Relaxed structures from a DFT study of these cases:
- an O vacancy with added H and F near the interface of monoclinic HfO2(001) on amorphous SiO2
- an O vacancy near the interface of monoclinic HfO2(001) on amorphous SiO2

They can include metastable forms and reference structures, such as a clean host or a free molecule. Learned potentials proposed many of the starting structures, and made any amorphous part.

A periodic cell (FHHf50O177Si39), relaxed in r2SCAN:
268
Lattice="11.4649 0 0 0.1224 11.5557 0 0 0 26.6217" pbc="T T T"
O 10.504 1.847 0.106
O 0.521 4.095 0.066
O 2.913 8.656 0.121
O 7.952 8.832 0.093
O 3.465 11.341 0.082
O 1.198 6.746 0.239
O 6.194 4.174 0.288
O 2.806 2.319 0.502
O 9.648 5.343 0.501
O 0.616 9.331 0.532
O 7.483 0.268 0.611
Hf 5.712 11.421 0.649
O 5.479 7.021 0.782
Hf 3.567 6.796 0.993
Hf 10.017 9.039 0.975
Hf 0.799 2.26 1.218
Hf 7.788 4.522 1.24
Hf 9.148 0.81 1.4
Hf 4.756 3.208 1.355
Hf 0.149 5.606 1.588
Hf 2.438 10.128 1.561
Hf 6.846 8.02 1.677
O 1.217 0.341 1.771
O 8.337 2.716 1.802
O 3.645 4.908 1.76
O 5.872 9.76 1.878
O 10.658 7.384 2.006
O 5.502 1.479 2.337
O 10.16 10.721 2.403
O 0.944 3.802 2.543
O 7.778 6.201 2.463
O 3.322 8.387 2.593
O 10.841 1.783 2.733
O 8.64 8.707 2.725
O 6.324 4.06 2.812
O 1.715 6.303 2.823
O 3.882 11.001 2.784
O 3.582 2.885 3.223
O 10.349 5.151 3.229
O 8.17 0.596 3.282
O 1.278 9.772 3.282
O 5.928 7.627 3.507
Hf 0.246 0.041 3.651
Hf 7.178 2.339 3.673
Hf 2.665 4.65 3.696
Hf 9.531 7.013 3.714
Hf 4.873 9.393 3.753
Hf 4.008 1.092 4.018
Hf 10.899 3.39 4.149
Hf 1.812 7.968 4.141
Hf 8.704 10.344 4.097
Hf 6.356 5.729 4.165
O 1.969 0.836 4.399
O 8.889 3.086 4.493
O 4.359 5.449 4.469
O 6.691 10.079 4.453
O 11.265 7.591 4.579
O 5.901 1.361 5.021
O 10.585 10.596 5.049
O 1.348 3.685 5.093
O 8.26 5.977 5.109
O 3.692 8.296 5.176
O 11.181 1.516 5.318
O 6.634 3.83 5.369
O 2.108 6.135 5.421
O 8.995 8.438 5.386
O 4.411 10.771 5.353
O 3.633 2.09 5.898
O 1.407 9.024 5.93
O 8.317 11.354 5.924
O 10.541 4.439 5.955
O 6.008 6.64 6.06
Hf 1.627 1.79 6.269
Hf 8.518 4.11 6.328
Hf 6.318 11.023 6.289
Hf 3.976 6.42 6.378
Hf 10.896 8.683 6.353
Hf 9.94 0.472 6.703
Hf 5.355 2.799 6.699
Hf 0.808 5.139 6.777
Hf 7.753 7.402 6.787
Hf 3.149 9.706 6.758
O 2.183 11.499 7.031
O 9.007 2.288 7.113
O 4.388 4.576 7.112
O 6.78 9.194 7.102
O 11.392 6.947 7.267
O 6.249 1.107 7.645
O 10.93 10.34 7.646
O 1.69 3.428 7.694
O 8.632 5.715 7.747
O 4.063 8.011 7.785
O 0.138 1.365 7.902
O 4.829 10.574 7.937
O 7.063 3.689 7.959
O 2.493 5.99 8.047
O 9.414 8.26 8.086
O 8.889 0.148 8.538
O 4.322 2.486 8.539
O 2.053 9.354 8.54
O 11.212 4.821 8.616
O 6.733 7.11 8.675
Hf 7.944 1.935 8.89
Hf 5.762 8.888 8.932
Hf 1.105 11.185 8.867
Hf 3.367 4.268 8.953
Hf 10.317 6.619 9.115
Hf 4.728 0.651 9.287
Hf 0.179 2.977 9.318
Hf 7.191 5.271 9.376
Hf 9.473 9.916 9.413
Hf 2.559 7.611 9.456
O 2.72 0.294 9.674
O 9.655 2.545 9.837
O 5.172 4.983 9.773
O 7.477 9.595 9.76
O 0.612 7.186 10.016
O 6.628 0.896 10.236
O 11.34 10.251 10.228
O 2.054 3.216 10.278
O 9.027 5.481 10.354
O 4.521 7.811 10.403
O 0.446 1.171 10.458
O 7.362 3.377 10.502
O 5.214 10.263 10.522
O 2.917 5.636 10.624
O 9.81 7.998 10.854
O 4.336 1.629 11.065
O 11.272 3.965 11.209
O 2.254 8.863 11.189
O 9.034 11.024 11.181
Hf 2.274 1.299 11.482
O 6.819 6.188 11.508
Hf 9.216 3.747 11.564
Hf 4.84 5.904 11.578
Hf 7.127 10.544 11.625
Hf 6.142 2.256 11.768
Hf 10.661 0.253 11.866
Hf 0.267 8.291 11.861
Hf 4.051 9.314 11.896
Hf 1.561 4.631 11.976
F 3.23 11.108 12.14
O 5.064 3.954 12.37
Hf 8.475 7.124 12.445
O 7.505 8.825 12.419
O 1.613 6.803 12.589
O 9.622 1.931 12.741
O 11.075 9.985 12.683
O 1.016 0.416 12.818
O 2.564 2.945 12.783
O 7.261 0.767 12.865
O 7.57 3.216 13.038
O 4.167 7.555 12.98
O 9.415 5.057 13.069
O 5.43 10.622 13.106
O 3.379 5.237 13.299
O 10.609 7.15 13.298
O 4.891 1.826 13.514
Si 3.985 3.357 13.498
Si 8.229 1.863 13.642
O 0.52 4.772 13.638
Si 2.866 6.751 13.613
H 10.528 0.299 13.854
Si 10.667 5.612 13.973
O 1.442 9.35 14.028
Si 0.28 10.759 14.134
Si 4.938 0.272 14.154
O 8.073 6.932 14.397
O 3.454 0.047 14.68
O 3.866 3.498 15.07
O 2.561 7.224 15.107
O 10.526 10.066 15.056
O 8.087 1.76 15.257
O 5.932 0.344 15.414
O 1.099 11.524 15.407
Si 1.805 8.632 15.46
O 10.507 5.366 15.567
Si 2.595 11.238 15.904
Si 8.114 7.195 15.98
Si 6.781 1.445 16.239
O 2.78 9.651 16.245
O 0.483 8.324 16.309
O 9.223 8.293 16.395
Si 10.552 9.183 16.363
O 5.917 2.803 16.535
Si 4.502 3.626 16.536
O 6.658 7.675 16.457
O 4.612 5.215 16.805
O 8.501 5.931 16.962
Si 10.039 5.45 17.123
O 2.955 0.488 17.2
O 3.4 3.053 17.563
O 4.388 7.764 17.607
O 7.153 0.76 17.654
Si 5.928 8.297 17.741
O 6.259 9.875 17.744
O 10.583 10.094 17.686
O 11.077 6.479 17.844
Si 3.939 6.223 17.895
O 2.328 6.094 17.955
O 10.096 4.167 18.151
Si 2.878 1.694 18.253
Si 7.018 11.015 18.619
O 1.359 1.805 18.769
Si 0.938 6.315 18.766
Si 10.091 10.5 19.149
O 6.443 7.726 19.182
O 8.469 10.587 19.205
O 4.64 5.784 19.294
O 10.681 0.341 19.524
O 3.896 1.425 19.457
Si 10.676 4.194 19.701
O 0.609 5.027 19.698
O 1.122 7.636 19.654
O 6.003 11.287 19.85
Si 0.334 1.411 19.963
Si 5.916 6.457 20.03
O 7.15 5.439 20.224
O 10.644 9.389 20.197
O 10.966 2.74 20.312
O 1.795 10.003 20.48
Si 4.786 0.679 20.561
Si 0.653 8.839 20.59
O 9.629 4.882 20.73
O 1.213 0.891 21.237
O 5.689 1.767 21.332
Si 8.18 5.015 21.401
O 5.366 6.854 21.509
O 3.828 11.441 21.505
Si 2.228 11.126 21.583
O 7.639 3.585 22.009
O 5.114 4.217 21.981
O 0.588 8.367 22.14
Si 6.141 2.992 22.257
Si 4.979 5.717 22.589
O 8.21 6.184 22.557
O 1.786 10.524 23.044
O 3.507 5.865 23.174
Si 0.794 9.278 23.453
O 6.01 2.41 23.777
O 5.995 5.827 23.847
Si 7.395 6.601 23.913
O 10.835 9.802 23.986
O 7.124 8.164 24.216
O 10.147 0.694 24.325
O 11.195 3.005 24.426
O 1.751 4.587 24.407
O 8.319 10.391 24.485
O 3.52 1.439 24.571
Si 3.234 5.156 24.609
O 1.38 8.363 24.639
O 10.784 5.552 24.752
Si 9.841 10.756 24.804
Si 4.822 2.413 24.853
O 4.202 3.892 24.941
Si 0.34 4.358 25.073
Si 11.091 1.621 25.203
O 8.207 6.032 25.201
Si 7.295 9.398 25.268
O 1.133 1.098 25.669
Si 9.716 6.248 25.742
O 5.972 10.202 25.695
O 3.454 6.191 25.771
Si 2.768 1.109 25.969
O 10.165 7.756 26.001
Si 1.412 8.225 26.233
O 5.256 1.829 26.324
O 9.995 10.777 26.425

A periodic cell (FHHf50O177Si39, charge +1, net moment 1 μB), relaxed in r2SCAN:
268
Lattice="11.4649 0 0 0.1224 11.5557 0 0 0 26.6217" pbc="T T T"
O 0.531 4.079 0.031
O 10.484 1.836 0.083
O 2.879 8.64 0.069
O 7.934 8.841 0.098
O 3.44 11.317 0.073
O 1.174 6.731 0.187
O 6.133 4.159 0.286
O 2.774 2.292 0.495
O 9.643 5.292 0.522
O 0.585 9.307 0.488
O 7.445 0.251 0.607
O 5.463 7.006 0.733
Hf 5.672 11.4 0.657
Hf 3.551 6.777 0.914
Hf 9.992 9.015 0.951
Hf 0.773 2.232 1.197
Hf 7.746 4.493 1.216
Hf 9.118 0.787 1.378
Hf 4.711 3.188 1.362
Hf 2.398 10.094 1.526
Hf 0.13 5.582 1.56
O 3.6 4.901 1.738
Hf 6.82 7.99 1.657
O 1.183 0.311 1.761
O 8.296 2.688 1.791
O 5.843 9.725 1.873
O 10.63 7.355 1.99
O 5.465 1.449 2.352
O 7.744 6.163 2.448
O 10.124 10.691 2.384
O 0.906 3.771 2.525
O 3.282 8.35 2.551
O 10.807 1.748 2.723
O 8.609 8.669 2.709
O 6.288 4.025 2.807
O 1.662 6.271 2.817
O 3.846 10.964 2.765
O 3.53 2.849 3.214
O 10.324 5.115 3.221
O 8.136 0.558 3.27
O 1.238 9.731 3.256
O 5.881 7.576 3.481
Hf 0.327 11.554 3.63
Hf 7.134 2.292 3.661
Hf 2.613 4.617 3.675
Hf 9.49 6.967 3.687
Hf 4.827 9.345 3.724
Hf 3.967 1.051 4.005
Hf 10.852 3.352 4.13
Hf 6.312 5.686 4.15
Hf 1.767 7.931 4.107
Hf 8.662 10.301 4.072
O 1.93 0.78 4.401
O 6.647 10.03 4.439
O 8.846 3.039 4.491
O 4.315 5.385 4.469
O 11.222 7.553 4.555
O 5.857 1.307 5.024
O 10.54 10.545 5.033
O 1.301 3.631 5.089
O 8.214 5.921 5.105
O 3.643 8.239 5.151
O 11.14 1.464 5.322
O 4.362 10.716 5.336
O 6.588 3.773 5.375
O 2.057 6.074 5.412
O 8.941 8.379 5.362
O 3.588 2.047 5.893
O 1.359 8.976 5.911
O 8.272 11.294 5.916
O 10.492 4.377 5.955
O 5.952 6.583 6.046
Hf 1.585 1.735 6.261
Hf 8.471 4.051 6.324
Hf 10.845 8.616 6.318
Hf 6.273 10.958 6.269
Hf 3.926 6.351 6.358
Hf 9.896 0.414 6.684
Hf 5.312 2.739 6.696
Hf 3.104 9.645 6.725
Hf 0.765 5.064 6.763
Hf 7.701 7.335 6.764
O 2.146 11.446 7.046
O 8.959 2.231 7.117
O 4.356 4.523 7.139
O 6.705 9.113 7.081
O 11.313 6.857 7.23
O 6.203 1.043 7.649
O 10.878 10.274 7.633
O 1.644 3.357 7.708
O 8.575 5.648 7.765
O 4.001 7.948 7.768
O 0.094 1.29 7.929
O 4.775 10.515 7.92
O 7.008 3.623 7.983
O 2.442 5.921 8.042
O 9.344 8.19 8.023
O 8.827 0.081 8.513
O 4.259 2.408 8.54
O 2.002 9.286 8.51
O 11.152 4.716 8.623
O 6.658 7.022 8.682
Hf 1.073 11.101 8.849
Hf 7.898 1.866 8.88
Hf 3.315 4.197 8.949
Hf 5.676 8.8 8.907
Hf 10.225 6.518 9.055
Hf 4.696 0.577 9.268
Hf 0.128 2.893 9.338
Hf 9.383 9.828 9.331
Hf 7.101 5.192 9.418
Hf 2.487 7.542 9.431
O 2.693 0.204 9.709
O 7.393 9.541 9.696
O 9.622 2.447 9.848
O 5.09 4.87 9.851
O 0.535 7.116 9.919
O 6.572 0.819 10.242
O 11.262 10.115 10.196
O 2.02 3.105 10.303
O 8.959 5.373 10.4
O 4.42 7.735 10.419
O 0.431 0.994 10.51
O 7.318 3.275 10.527
O 5.13 10.201 10.494
O 2.823 5.559 10.631
O 9.687 7.911 10.725
O 4.293 1.569 11.083
O 2.138 8.878 11.144
O 8.967 10.937 11.126
O 11.256 3.847 11.255
Hf 2.265 1.293 11.441
O 6.707 6.08 11.528
Hf 9.206 3.622 11.581
Hf 4.717 5.838 11.637
Hf 7.058 10.443 11.575
Hf 0.109 8.237 11.713
Hf 6.132 2.163 11.789
Hf 10.745 11.512 11.815
Hf 3.922 9.312 11.862
Hf 1.537 4.588 12.043
O 7.472 8.726 12.332
F 3.073 11.121 12.322
Hf 8.409 7.014 12.363
O 5.001 3.816 12.49
O 1.488 6.866 12.554
O 11.002 9.823 12.707
O 9.659 1.617 12.799
O 2.53 2.871 12.836
O 7.209 0.637 12.873
O 7.62 3.036 13.028
O 4.049 7.64 13.01
O 5.416 10.492 13.043
O 0.807 0.603 13.054
O 9.349 4.925 13.089
O 10.496 7.056 13.148
O 3.276 5.347 13.284
O 4.771 1.558 13.599
Si 8.262 1.671 13.641
Si 3.986 3.062 13.55
Si 2.723 6.844 13.599
O 0.472 4.783 13.663
Si 10.576 5.581 13.945
Si 5.058 0.015 14.237
O 1.648 9.815 14.215
O 8.114 6.953 14.343
Si 0.882 11.286 14.42
O 3.938 10.994 15.049
O 10.83 11.063 14.992
O 3.854 3.464 15.06
O 2.309 7.398 15.06
O 8.211 1.65 15.261
O 6.162 0.206 15.378
O 10.399 5.402 15.541
Si 1.615 8.8 15.508
O 8.96 9.178 15.495
O 1.567 0.426 15.658
Si 8.254 7.714 15.745
O 11.52 8.667 15.878
Si 10.361 9.821 15.952
Si 6.897 1.365 16.228
H 11.066 2.536 16.173
Si 2.925 11.122 16.29
O 5.997 2.717 16.387
O 6.788 7.875 16.379
Si 4.609 3.57 16.477
O 4.788 5.154 16.72
O 2.429 9.608 16.665
O 9.085 6.986 16.962
Si 10.279 5.904 17.077
O 10.266 10.381 17.446
O 3.457 0.332 17.533
O 3.555 2.981 17.536
O 0.201 6.598 17.542
O 4.593 7.702 17.617
O 7.203 0.779 17.698
Si 6.099 8.316 17.759
O 6.319 9.906 17.846
Si 4.231 6.138 17.892
O 2.653 5.977 18.096
O 10.02 4.751 18.226
Si 3.105 1.685 18.373
O 1.527 1.679 18.677
Si 7.043 11.069 18.708
Si 1.245 6.384 18.755
Si 10.09 10.593 19.03
O 5.027 5.64 19.206
O 6.678 7.691 19.152
O 8.491 10.667 19.331
O 10.751 0.383 19.442
O 1.404 7.738 19.604
O 4.006 1.711 19.692
Si 10.734 4.409 19.68
O 0.678 5.211 19.709
Si 0.402 1.477 19.834
O 10.791 9.373 19.84
O 11.047 2.855 19.941
O 5.968 11.359 19.876
Si 6.173 6.425 20.027
O 7.42 5.459 20.313
O 1.838 10.158 20.435
Si 0.764 8.933 20.459
Si 4.846 0.771 20.694
O 9.828 4.865 20.945
O 1.199 1.028 21.196
O 5.474 6.812 21.449
O 5.874 1.7 21.51
Si 8.353 5.015 21.557
Si 2.208 11.259 21.583
O 3.817 11.553 21.57
O 5.236 4.182 21.953
O 0.559 8.496 22.012
O 7.768 3.595 22.146
Si 6.267 2.998 22.362
Si 5.038 5.688 22.531
O 8.309 6.187 22.702
O 1.71 10.62 23.013
O 3.544 5.813 23.07
Si 0.747 9.334 23.383
O 5.996 5.815 23.832
O 6.065 2.483 23.895
O 10.772 9.798 23.935
Si 7.385 6.589 23.989
O 10.121 0.691 24.308
O 1.698 4.687 24.337
O 7.103 8.152 24.251
O 11.235 2.977 24.393
Si 3.213 5.17 24.529
O 8.272 10.402 24.481
O 3.529 1.422 24.568
O 1.335 8.397 24.567
O 10.692 5.489 24.742
Si 9.802 10.755 24.78
Si 4.805 2.426 24.882
O 4.125 3.881 24.921
Si 0.325 4.353 25.041
Si 11.084 1.604 25.182
O 8.123 6.01 25.322
Si 7.266 9.405 25.278
O 1.119 1.063 25.656
O 3.451 6.222 25.677
O 5.933 10.191 25.701
Si 9.674 6.203 25.767
Si 2.754 1.087 25.955
O 10.13 7.714 25.991
Si 1.379 8.212 26.165
O 5.209 1.822 26.355
O 9.968 10.762 26.403

A periodic cell (FHHf50O177Si39, charge +2), relaxed in r2SCAN:
268
Lattice="11.4649 0 0 0.1224 11.5557 0 0 0 26.6217" pbc="T T T"
O 0.532 4.083 0.045
O 10.478 1.843 0.095
O 2.879 8.643 0.085
O 7.932 8.847 0.111
O 3.434 11.32 0.089
O 1.175 6.735 0.208
O 6.119 4.16 0.3
O 2.771 2.294 0.511
O 9.645 5.293 0.545
O 0.584 9.311 0.501
O 7.441 0.256 0.62
O 5.465 7.005 0.745
Hf 5.669 11.401 0.652
Hf 3.552 6.779 0.918
Hf 9.99 9.021 0.959
Hf 0.769 2.239 1.206
Hf 7.736 4.501 1.22
Hf 9.114 0.794 1.384
Hf 4.699 3.189 1.37
Hf 2.393 10.099 1.535
Hf 0.125 5.586 1.57
Hf 6.816 7.999 1.664
O 1.177 0.316 1.778
O 8.285 2.696 1.805
O 3.592 4.907 1.76
O 5.83 9.73 1.884
O 10.627 7.362 2.008
O 5.458 1.458 2.371
O 10.117 10.699 2.399
O 0.9 3.776 2.545
O 7.74 6.17 2.461
O 3.274 8.355 2.568
O 10.8 1.756 2.736
O 8.603 8.676 2.722
O 6.281 4.036 2.821
O 1.651 6.275 2.839
O 3.833 10.97 2.786
O 3.517 2.851 3.231
O 10.318 5.121 3.24
O 8.128 0.565 3.283
O 1.227 9.735 3.269
O 5.874 7.581 3.494
Hf 0.197 0.002 3.635
Hf 7.124 2.297 3.663
Hf 2.607 4.622 3.684
Hf 9.483 6.97 3.691
Hf 4.818 9.349 3.73
Hf 3.959 1.056 4.015
Hf 10.844 3.358 4.139
Hf 1.758 7.936 4.112
Hf 8.655 10.308 4.075
Hf 6.304 5.693 4.155
O 1.921 0.785 4.424
O 8.838 3.047 4.506
O 4.307 5.389 4.491
O 6.639 10.036 4.453
O 11.213 7.556 4.575
O 5.848 1.311 5.043
O 10.529 10.548 5.048
O 1.294 3.634 5.12
O 8.202 5.925 5.122
O 3.633 8.239 5.168
O 11.129 1.469 5.335
O 6.576 3.776 5.391
O 2.045 6.078 5.429
O 8.93 8.383 5.377
O 4.352 10.716 5.353
O 3.58 2.056 5.915
O 1.349 8.988 5.922
O 8.261 11.303 5.929
O 10.484 4.386 5.973
O 5.944 6.592 6.063
Hf 1.577 1.744 6.266
Hf 8.464 4.061 6.326
Hf 10.837 8.621 6.32
Hf 6.265 10.964 6.27
Hf 3.917 6.362 6.36
Hf 9.883 0.424 6.682
Hf 5.307 2.742 6.703
Hf 3.093 9.651 6.729
Hf 0.758 5.071 6.776
Hf 7.691 7.341 6.769
O 8.948 2.238 7.131
O 6.695 9.119 7.098
O 2.137 11.454 7.065
O 4.354 4.53 7.165
O 11.309 6.867 7.254
O 10.866 10.286 7.646
O 6.194 1.051 7.671
O 1.644 3.363 7.764
O 8.567 5.658 7.785
O 3.989 7.961 7.787
O 0.08 1.308 7.939
O 4.764 10.527 7.937
O 7 3.631 7.999
O 2.436 5.931 8.046
O 9.336 8.198 8.037
O 8.82 0.089 8.528
O 1.975 9.29 8.518
O 4.244 2.407 8.569
O 11.137 4.719 8.637
O 6.645 7.027 8.703
Hf 1.039 11.098 8.832
Hf 7.895 1.872 8.882
Hf 3.319 4.208 8.947
Hf 5.669 8.807 8.913
Hf 10.214 6.527 9.063
Hf 4.699 0.575 9.272
Hf 9.368 9.833 9.336
Hf 0.121 2.905 9.353
Hf 7.094 5.198 9.419
Hf 2.481 7.552 9.43
O 2.678 0.186 9.726
O 7.382 9.55 9.712
O 9.619 2.461 9.866
O 5.086 4.871 9.874
O 0.533 7.092 9.956
O 11.249 10.119 10.213
O 6.555 0.82 10.257
O 2.033 3.135 10.426
O 8.937 5.391 10.427
O 4.418 7.739 10.441
O 0.415 1.003 10.506
O 7.306 3.274 10.54
O 5.116 10.206 10.512
O 2.821 5.606 10.605
O 9.685 7.927 10.738
O 4.267 1.571 11.122
O 8.954 10.949 11.137
O 11.229 3.91 11.246
O 2.131 8.889 11.157
Hf 2.259 1.24 11.396
Hf 9.18 3.637 11.59
Hf 4.711 5.866 11.634
O 6.693 6.074 11.57
Hf 7.051 10.437 11.589
Hf 0.092 8.265 11.716
Hf 6.13 2.155 11.789
Hf 10.719 11.529 11.817
Hf 3.914 9.311 11.881
Hf 1.476 4.721 11.964
O 7.474 8.723 12.343
Hf 8.407 7.011 12.384
F 3.075 11.124 12.365
O 4.937 3.785 12.493
O 1.478 6.875 12.554
O 10.998 9.855 12.726
O 9.645 1.641 12.809
O 7.203 0.643 12.883
O 7.585 3.044 13.043
O 4.039 7.632 13.027
O 0.807 0.631 13.058
O 2.461 2.814 13.067
O 9.357 4.898 13.128
O 10.508 7.03 13.14
O 5.425 10.485 13.059
O 3.236 5.335 13.259
Si 4.069 3.045 13.644
Si 2.713 6.839 13.611
O 4.78 1.543 13.659
Si 8.248 1.686 13.657
O 0.492 4.752 13.663
H 1.841 2.655 13.808
Si 10.591 5.564 13.965
O 1.649 9.801 14.211
Si 5.206 11.535 14.278
O 8.134 6.962 14.359
Si 0.885 11.27 14.408
O 10.85 11.071 15.017
O 3.867 3.496 15.122
O 2.293 7.388 15.068
O 3.968 10.94 15.078
O 8.212 1.661 15.275
O 6.19 0.19 15.407
Si 1.599 8.793 15.515
O 8.956 9.195 15.517
O 1.614 0.451 15.599
O 10.445 5.402 15.562
Si 8.265 7.722 15.767
O 11.503 8.657 15.866
Si 10.362 9.827 15.974
Si 6.915 1.355 16.262
Si 2.929 11.12 16.293
O 6.002 2.702 16.413
O 6.798 7.87 16.401
Si 4.634 3.576 16.553
O 2.39 9.623 16.672
O 4.826 5.154 16.779
O 9.106 6.987 16.967
Si 10.303 5.911 17.1
O 3.457 0.339 17.527
O 10.29 10.388 17.465
O 3.558 2.98 17.577
O 0.218 6.617 17.568
O 4.602 7.711 17.638
O 7.224 0.776 17.728
Si 6.112 8.32 17.782
Si 4.243 6.151 17.936
O 6.333 9.91 17.859
O 2.663 5.976 18.104
O 10.043 4.755 18.241
Si 3.106 1.672 18.402
O 1.529 1.66 18.694
Si 7.059 11.06 18.738
Si 1.263 6.39 18.781
Si 10.109 10.586 19.055
O 6.689 7.698 19.176
O 5.023 5.664 19.259
O 8.508 10.649 19.349
O 10.756 0.378 19.479
O 1.44 7.739 19.63
O 4.016 1.682 19.71
Si 10.748 4.412 19.703
O 0.692 5.215 19.729
O 10.815 9.361 19.846
Si 0.409 1.474 19.864
O 5.986 11.345 19.906
O 11.063 2.856 19.955
Si 6.188 6.439 20.065
O 7.434 5.468 20.336
Si 0.786 8.933 20.48
O 1.852 10.163 20.459
Si 4.861 0.757 20.724
O 9.839 4.866 20.963
O 1.218 1.033 21.22
O 5.884 1.702 21.523
O 5.5 6.826 21.49
Si 8.364 5.013 21.58
Si 2.221 11.26 21.611
O 3.833 11.547 21.604
O 5.249 4.188 21.965
O 0.568 8.498 22.03
O 7.778 3.591 22.161
Si 6.275 3 22.377
Si 5.048 5.689 22.554
O 8.316 6.176 22.733
O 1.715 10.622 23.038
O 3.549 5.813 23.081
Si 0.751 9.335 23.401
O 6.063 2.485 23.91
O 5.997 5.803 23.863
Si 7.385 6.58 24.014
O 10.776 9.797 23.956
O 10.12 0.693 24.32
O 1.693 4.697 24.346
O 7.106 8.145 24.267
O 11.235 2.981 24.404
Si 3.211 5.17 24.536
O 8.273 10.402 24.492
O 3.524 1.421 24.58
O 1.337 8.393 24.583
O 10.686 5.491 24.759
Si 9.802 10.758 24.791
Si 4.8 2.427 24.891
O 4.116 3.879 24.937
Si 0.323 4.357 25.052
Si 11.08 1.609 25.193
Si 7.267 9.403 25.285
O 8.117 6.007 25.356
O 1.113 1.07 25.677
O 3.45 6.221 25.689
O 5.932 10.189 25.709
Si 9.671 6.202 25.786
Si 2.749 1.09 25.967
O 10.127 7.713 26.012
Si 1.379 8.214 26.18
O 5.203 1.821 26.367
O 9.964 10.768 26.417
